Computed values

compound, system, method, remark, result
α-cristobalite SiO2(101) with 4.9 F per nm², "F atom (in CF2; bonded to C; one of 2 alike) of reacted CF2 (turned into CF3 (with F from the slab, on Si)), coverage 0.61 per nm²", r2SCAN+rVV10, other products may be lower, "F–C bond length 1.35 Å; height along the surface normal, measured from the adsorbate-free slab's topmost heavy atom 0.7 Å"
pristine wurtzite ZnO(10-10), "ligand transfer O* + CH3COCl → O-CO(CH3)* + Cl*, which hands Cl to a top Zn atom (originally bonded to 3 O), 1.34 nm² supercell", rev-vdW-DF2//r2SCAN+rVV10, not checked against measurements, "adsorption energy E_ads prior to reaction, with negative values for exothermic adsorption -0.78 eV; reaction energy relative to the separated reactants -2.54 eV; energy change of reaction from isolated reactants to product, best site found -2.71 eV"
amorphous phase of In-Ga-Zn-O with 1:4:1 cation stoichiometry, "O atom (bonded to 2 Ga and 2 Zn; 2.94 Å from the defect) at interstitial H (charge +1; as a hydroxyl; nearest metals Zn at 2.4 Å, In at 2.7 Å, In at 2.8 Å, Zn at 2.9 Å and Ga at 3.2 Å)", HSE06 on r2SCAN geometries, such values missed their lab check; a learned potential made the glass, ¹⁷O quadrupole coupling C_Q (eQV_zz/h) -3.60 MHz
amorphous In-Zn mixed oxide with a molar In-to-Zn ratio of 1:3, "O atom (bonded to 1 In and 3 Zn; 3.08 Å from the defect) at an O vacancy (charge +2; the missing O was bonded to 1 In and 3 Zn; nearest metals Zn at 2.4 Å, In at 2.4 Å, Zn at 2.5 Å, Zn at 2.7 Å and Zn at 2.9 Å)", r2SCAN, such values missed their lab check; a learned potential made the glass, ¹⁷O quadrupole coupling C_Q (eQV_zz/h) 2.32 MHz; EFG tensor asymmetry 0.70
reaction Pt(MeCp)(CH3)3(g) + 26 H2O2(g) → Pt(s) + 9 CO2(g) + 34 H2O(g), -, r2SCAN+rVV10//rev-vdW-DF2, "this method missed its lab check, putting depositions too far uphill", ΔE_elec of reaction -84.26 eV; reaction Gibbs energy at 200 °C with all gaseous species at partial pressures of 1 bar -94.84 eV; reaction Gibbs energy at 300 °C with all gaseous species at partial pressures of 1 bar -96.94 eV; reaction Gibbs energy at 400 °C with all gaseous species at partial pressures of 1 bar -98.97 eV
O-site F in amorphous In-Zn mixed oxide ([In]:[Zn] = 5:1), "parent site O, CN = 3: Zn (1.90 Å), In (2.09 Å), In (2.22 Å)", HSE06, a learned potential made the glass; not checked against measurements; one site in one model, "Fermi level, counted upwards from the conduction band minimum, at which the ion takes two electrons and parts into a neutral O vacancy and a distant ion (charge +1) 1.82 eV"
reaction Al(N(CH3)2)(acac)* → Al(N(CH3)2)* + acac* on Al/Cu-terminated θ-CuAl2(101), acac: acetylacetonate, r2SCAN+rVV10//rev-vdW-DF2, the same calculation in rev-vdW-DF2 missed its lab check; DFT didn't follow the whole path, "ETS − EIS, with the adsorbed reactant as initial state 1.41 eV"
homogeneous gas reaction in which SiH2F2 and AlH3 swap ligands to yield SiH3F and AlH2F, -, ωB97M-V//ωB97X-D3(BJ), not checked against measurements, activation enthalpy at 298 K relative to the separated reactants on the singlet surface -11.0 kJ/mol
bare Cu(110), "ordered monolayer of the carboxylic acid C11H5F17O2 (R-COOH → RCOO* + ½ H2, R = 1H,1H,2H,2H-perfluorodecyl), 3.72 molecules per nm², 2 per cell", BEEF-vdW on rev-vdW-DF2 geometries, this kind of calculation missed its lab check; such changes were mostly too negative; a thicker slab binds a little more weakly, work-function modification Δϕ due to the coating 1.57 eV
amorphous Ga-Zn mixed oxide with a molar Ga-to-Zn ratio of 1:5, "Zn atom (bonded to 3 O and 1 H; to 4 O without the defect; 2.15 Å from the defect) at an O vacancy holding one H (charge -1; as H on metal; the missing O was bonded to 1 Ga and 3 Zn; nearest metals Zn at 1.6 Å, Zn at 2.2 Å, Zn at 2.2 Å, Ga at 2.3 Å and Zn at 3.3 Å)", HSE06 on r2SCAN geometries, "such values missed their lab check; a learned potential made the glass; it may ionize in a larger cell; metals trap two of the electrons, and in HSE06 such forms are almost never as stable as charge +1", ⁶⁷Zn quadrupolar coupling constant C_Q 45.3 MHz
"α-Al2O3 (0001) (hydroxylated, bridging OH: 15.3 nm⁻²)", "C atom (in C4H10AlO; bonded to 2 H, O and C) of the adsorbed product of the step O-AlEt2* + H2O2 → O-AlEt(OEt)* + H2O (earlier: AlEt3 monomer binds at O-H and loses Et as C2H6), 0.73 nm⁻² coverage", HSE06 ΔSCF on r2SCAN+rVV10 geometries, "its lab check passed, but had no case like this; the product may have lower forms", binding energy Eb of the carbon 1s level with respect to the vacuum level of the surface without adsorbates (calibrated to one measured line) 290.51 eV
outward diffusion of N at the Co/Si-terminated CoSi(100) surface, "the most weakly bound atom of an adsorbed layer of 5.1 N atoms/nm² (4 per cell), with the others left on the surface, from its most stable site up to 2.15 Å deep to that on the surface", rev-vdW-DF2, "not checked against measurements; magnetic, but relaxed without spin; the saddle leads to a state with a displaced host atom", overall electronic energy barrier (w/o ZPVE) 0.42 eV; ΔE_ZPE (transition state minus initial state) -0.04 eV; pre-exponential factor k0 of the rate coefficient at 300 °C 1.2e+13 s⁻¹